Computed values

[TM] NiWTi₂ (P4/mmm) (remark: doubtful: it includes the strain energy of another functional's geometry): E_form = -0.17 eV atom⁻¹
[hybrid DFT (HSE06)] NbB2 (P63/mmc): E_form = -0.74 eV atom⁻¹; vs experiment: NbB2 (hexagonal, P6/mmm): formation enthalpy = -246.9 kJ/mol
[DFT (r2SCAN)] Cd₄ZnS₄Se (P1): E_form = -0.81 eV atom⁻¹
[DFT (PBEsol)] CoRh (P2/m): E_form = 0.08 eV atom⁻¹
[PET-OMat-S (machine-learned potential)] VTa₃Hf₂C₆ (C2/m): E_form = -0.73 eV atom⁻¹
[DFT (PBEsol)] ScTaO4 (Pmn21): E_form = -3.14 eV atom⁻¹
[r²SCAN+D3(BJ)] Zr₂Hf₃S₄Se₆ (Cm), atomically thin sheet, 1-layer slab: E_form = -1.61 eV atom⁻¹
[DFT (PBEsol)] CsRbMnI6 (F-43m): E_form = -1.06 eV atom⁻¹
[DFT (PBEsol)] Ba4Mg4AlGa3 (I4mm): E_form = -0.28 eV atom⁻¹
[hybrid DFT (HSE06)] Sn₂InLa₆ (P-62m) (remark: doubtful: it includes the strain energy of another functional's geometry): E_form = -0.63 eV atom⁻¹
[DFT (r2SCAN)] OsRu₃P₂O₁₀ (C2/m): E_form = -1.38 eV atom⁻¹
[DFT (PBEsol)] NbMnCd₂O₆ (C2) (remark: not the ground state): E_form = -1.79 eV atom⁻¹
[hybrid DFT (HSE06)] SnAl₂MgO₆ (R3): E_form = -2.65 eV atom⁻¹
[SevenNet-l3i5 (machine-learned potential)] Sr₂Ca₂Mg₂P₂BiSb (Cm): E_form = -0.95 eV atom⁻¹
[DFT (PBEsol)] Al₃Zn₂Y₃ (Cmcm): E_form = -0.46 eV atom⁻¹
[DFT (PBEsol)] Ga₄Au₂Sc₃ (C2/m): E_form = -0.73 eV atom⁻¹
[DFT (PBEsol)] Zn₇MgHg₂Se₂Te₈ (Cm): E_form = -0.42 eV atom⁻¹
[DFT (PBEsol)] NbMoAs2 (Pc): E_form = -0.50 eV atom⁻¹
[AM05] VAg₂BaSe₄ (I222) (remark: doubtful: it includes the strain energy of another functional's geometry): E_form = -0.75 eV atom⁻¹
[DFT (PBEsol)] SnSiO4 (Pmmm): E_form = -2.06 eV atom⁻¹
[DFT (PBEsol)] Nb₃TaBaO₆ (I4/mmm): E_form = -2.55 eV atom⁻¹
[DFT (r2SCAN)] Al₆Ti₁₂C₅N (P-31m): E_form = -0.91 eV atom⁻¹
[DFT (LDA)] Pb6S5 (C2/m) (remark: doubtful: it includes the strain energy of another functional's geometry): E_form = -0.46 eV atom⁻¹
[PBEsol+D3(BJ)] GaAlIn₁₀P₁₂ (Cm) (remark: doubtful: it includes the strain energy of another functional's geometry): E_form = -0.19 eV atom⁻¹